Simulation summary

At the HSE06 level, a Pb dopant on a Sb site in Zr5Sb3As in P63/mcm, No. 193 (sublattice concentration 1/12) shows a density of states within about 0.4 eV of the Fermi energy of 0.437 states/eV per atom. According to HSE06, RhCuAl in Fmmm has a density of states within about 0.4 eV of the Fermi energy of 0.280 states/eV per atom. According to PBEsol, Ta substituting for Ba in trigonal BaSi2 in P-3m1 (16.7% Ta) has a density of states within about 0.4 eV of the Fermi energy of 0.479 states/eV per atom. At the HISS level, a Ge dopant on a Ga site in Sc4RuCu2Ga in R-3m, No. 166 (sublattice concentration 1/4) shows a density of states within about 0.4 eV of the Fermi energy of 0.454 states/eV per atom. According to LDA, a Cd dopant on a Sn site in Ca3CoIn3Sn2 in P-62m, No. 189 (sublattice concentration 1/6) has a density of states within about 0.4 eV of the Fermi energy of 0.592 states/eV per atom. According to r²SCAN, ordered Hf0.5Zr0.5Au in P4mm, No. 99 has a density of states within about 0.4 eV of the Fermi energy of 0.483 states/eV per atom, a Voigt–Reuss–Hill shear modulus of 65.43 GPa, a VRH Young's modulus of 170.5 GPa, a C11 of 199.4 GPa, a C12 of 115.6 GPa and a C13 of 114.5 GPa. According to r²SCAN+SOC, an Au dopant on a Ta site in α-Ta2C in P-3m1, No. 164 (sublattice concentration 1/18) has a density of states within about 0.4 eV of the Fermi energy of 0.251 states/eV per atom. According to r²SCAN+D3(BJ)-ATM, Ti2GaN MAX phase has a density of states within about 0.4 eV of the Fermi energy of 0.407 states/eV per atom. At the HSE06 level, BaNi2P4 in I4/mmm (remark: doubtful) shows a density of states within about 0.4 eV of the Fermi energy of 0.257 states/eV per atom. According to r²SCAN, a neutral Pd vacancy (next to 12 Pd) in RuPd7 in Fm-3m (32-atom cell) has a density of states within about 0.4 eV of the Fermi energy of 1.515 states/eV per atom. According to r²SCAN, a Ge dopant on an As site in CaCu2As2 in P-3m1, No. 164 (sublattice concentration 1/18) has a density of states within about 0.4 eV of the Fermi energy of 0.600 states/eV per atom. According to HISS, a neutral In interstitial in La12Y3In in P4/mmm, No. 123 (calculated in a cell of 32 atoms) has a density of states within about 0.4 eV of the Fermi energy of 0.968 states/eV per atom. At the AM05 level, ordered In0.5Al0.25Ga0.25Ag3 in I4/mmm, No. 139 shows a density of states within about 0.4 eV of the Fermi energy of 0.302 states/eV per atom. At the HSE03 level, a Mg dopant on a Si site in fluorite-type CoSi2 in Fm-3m, No. 225 (sublattice concentration 1/16) shows a density of states within about 0.4 eV of the Fermi energy of 0.323 states/eV per atom. According to LDA, MgAgSn in I4/mmm, No. 139 has a density of states within about 0.4 eV of the Fermi energy of 0.362 states/eV per atom. At the r²SCAN level, the neutral Ru vacancy in Ba3Ru2ZnO9 in P-3m1, No. 164 (calculated in a cell of 30 atoms) shows a density of states within about 0.4 eV of the Fermi energy of 0.643 states/eV per atom. At the PBEsol level, an Au dopant on a Pd site in NbRh2Pd in P4/mmm, No. 123 (sublattice concentration 1/8) shows a density of states within about 0.4 eV of the Fermi energy of 0.618 states/eV per atom. At the HSE06 level, the neutral As vacancy in SrRh6SiAs3 in P-6m2, No. 187 (calculated in a cell of 33 atoms) shows a density of states within about 0.4 eV of the Fermi energy of 0.331 states/eV per atom. According to GAM, a K dopant on a Ba site in BaTa4O6 in P4/mmm, No. 123 (sublattice concentration 1/4) has a density of states within about 0.4 eV of the Fermi energy of 0.204 states/eV per atom. According to r²SCAN+rVV10, a neutral Fe-on-Nb antisite (site 2 of 5) in Nb14WFe in P4/mmm (32-atom cell) has a density of states within about 0.4 eV of the Fermi energy of 1.001 states/eV per atom. At the rVV10 level, P substituting for S (site 3 of 3) in Ta2WS5Se in Cm (1 in 20) shows a density of states within about 0.4 eV of the Fermi energy of 0.580 states/eV per atom. According to HSE06, a Cu dopant on a Zn site in Nb4ZnSnC2 in P-6m2, No. 187 (sublattice concentration 1/4) has a density of states within about 0.4 eV of the Fermi energy of 0.373 states/eV per atom. According to PBEsol, a neutral Sn vacancy (site 2 of 3) in Ba2MnPt3Sn4 in P-4m2 (30-atom cell) has a density of states within about 0.4 eV of the Fermi energy of 0.612 states/eV per atom, an electron spin polarization in an energy window around E_F of -1.01 %, a total spin moment per cell of 10.35 Bohr magnetons and a largest on-site spin moment of 3.659 Bohr magnetons. At the rVV10 level, a Ga dopant on an Al site (next to 3 Al, 3 Co, 3 Cu and 2 Ir) in IrCo2Cu2Al5 in C2/m, No. 12 (sublattice concentration 1/15) shows a density of states within about 0.4 eV of the Fermi energy of 0.473 states/eV per atom. According to HSE06, the neutral Cr vacancy in Nb5Cr in Cmmm, No. 65 (calculated in a cell of 24 atoms) has a density of states within about 0.4 eV of the Fermi energy of 0.970 states/eV per atom. At the LDA (VWN) level, FeCo3Ga4 in P4/mmm, No. 123 shows a density of states within about 0.4 eV of the Fermi energy of 0.764 states/eV per atom, an electron spin polarization in an energy window around E_F of -23.25 % and a largest on-site spin moment of 1.785 Bohr magnetons. According to HISS, Pb substituting for Pd in PdSe2 in Pa-3 (1 in 8) has a density of states within about 0.4 eV of the Fermi energy of 0.410 states/eV per atom. At the r²SCAN level, a Ge dopant on a Si site (5-fold site) in ThOsSi3 in I4mm, No. 107 (with 6.67% germanium) shows a density of states within about 0.4 eV of the Fermi energy of 0.335 states/eV per atom. At the r²SCAN+rVV10 level, Fe substituting for Cu (site 3 of 3) in Y4CoCu3 in Pmm2 (1 in 12) shows a density of states within about 0.4 eV of the Fermi energy of 0.833 states/eV per atom. According to r²SCAN, Mg substituting for Cu (next to 3 Ag and 9 Cu) in Co2AgCu in P3m1 (16.7% Mg) has a density of states within about 0.4 eV of the Fermi energy of 0.646 states/eV per atom, an electron spin polarization in an energy window around E_F of -58.39 %, a total spin moment per cell of 21.98 Bohr magnetons and a largest on-site spin moment of 2.041 Bohr magnetons. At the r²SCAN level, the neutral C vacancy (next to 4 Nb) in Nb2TiSiC4 in P3m1, No. 156 (calculated in a cell of 32 atoms) shows a density of states within about 0.4 eV of the Fermi energy of 0.315 states/eV per atom. At the BEEF-vdW level, a C dopant on an O site in tetragonal rutile VO2 (sublattice concentration 1/16) shows a density of states within about 0.4 eV of the Fermi energy of 0.424 states/eV per atom, an electron spin polarization in an energy window around E_F of 82.80 %, a total spin moment per cell of 6 Bohr magnetons and a largest on-site spin moment of 1.203 Bohr magnetons.